Q: What does r²SCAN+rVV10 give for Ga/V-codoped ZrO2 in the antipolar Pbca phase, 6.25 cation% Ga and 6.25 cation% V (stress-free, one quasi-random Zr28Ga2V2O64 cell)?
A: The effective coordination number of Ga is 5.7, the mean bond length of Ga is 2.032 Å, the effective coordination number of Zr is 6.8, the mean bond length of Zr is 2.143 Å, the effective coordination number of V is 5.2 and the mean bond length of V is 1.904 Å.

Q: What does r²SCAN+rVV10 give for layered hexagonal GaN co-doped with 16.7 cat% Ca and 16.7 cat% Si, held flat (clamped to the wurtzite phase's (0001) plane at -2% biaxial strain, one quasi-random Ga32Ca8Si8N48 cell)?
A: The effective coordination number of Ga is 3.3, the mean bond length of Ga is 1.892 Å, the effective coordination number of Ca is 4.5, the mean bond length of Ca is 2.325 Å, the effective coordination number of Si is 3.7 and the mean bond length of Si is 1.741 Å.

Q: What does r²SCAN+rVV10 give for non-polar orthorhombic Hf0.75Zr0.25O2 (space group Pbcn) doped with 12.5 cat.% Ga and charge-balanced by oxygen vacancies on 3.12% of oxygen sites (stress-free, one quasi-random Hf21Zr7Ga4O62 cell)?
A: The effective coordination number of Ga is 4.9, the mean bond length of Ga is 1.932 Å, the effective coordination number of Hf is 5.7, the mean bond length of Hf is 2.073 Å, the effective coordination number of Zr is 5.8 and the mean bond length of Zr is 2.101 Å.

Q: What does r²SCAN+rVV10 give for (Be, Zr)-codoped GaN in the rocksalt structure (25% and 25% of cation sites, respectively) (stress-free, one quasi-random Ga24Be12Zr12N48 cell)?
A: The effective coordination number of Ga is 5.0, the mean bond length of Ga is 2.071 Å, the effective coordination number of Zr is 5.3, the mean bond length of Zr is 2.175 Å, the effective coordination number of Be is 3.0 and the mean bond length of Be is 1.713 Å.

Q: What does r²SCAN+rVV10 give for wurtzite GaN doped with Ca on 18.8% of cation sites and charge-compensated by vacancies on 6.25% of the N sites (stress-free, one quasi-random Ga39Ca9N45 cell)?
A: The effective coordination number of Ga is 3.8, the mean bond length of Ga is 1.944 Å, the effective coordination number of Ca is 3.6, the mean bond length of Ca is 2.302 Å, the effective coordination number of N is 3.6 and the mean bond length of N is 1.957 Å.

Q: What does r²SCAN+rVV10 give for layered hexagonal GaN co-doped with 16.7 cat% Mg and 16.7 cat% Ge, held flat (stress-free, one quasi-random Ga32Mg8Ge8N48 cell)?
A: The effective coordination number of Ga is 3.8, the mean bond length of Ga is 1.960 Å, the effective coordination number of Mg is 4.4, the mean bond length of Mg is 2.083 Å, the effective coordination number of Ge is 4.0 and the mean bond length of Ge is 1.905 Å.

Q: What does r²SCAN+rVV10 give for layered hexagonal GaN co-doped with 8.33 cat% Sr and 8.33 cat% Hf, held flat (stress-free, one quasi-random Ga40Sr4Hf4N48 cell)?
A: The effective coordination number of Ga is 3.6, the mean bond length of Ga is 1.964 Å, the effective coordination number of Sr is 4.7, the mean bond length of Sr is 2.370 Å, the effective coordination number of Hf is 4.7 and the mean bond length of Hf is 2.104 Å.